Calculated properties

Crystal; Symmetry; Method; Relative shrinkage in the random-phase approximation (RPA) [%]
tetragonal AgBI4; #82; derived from r²SCAN and from the RPA on the volume (on r²SCAN's orbitals); 5.2